{"formula": "monoclinic HfO₂", "case": "nitrogen interstitial", "xc": "HSE", "remark": "the guest may have taken a host atom's site", "nearest-neighbour N–Hf distance, charge state -3 [Å]": 2.08}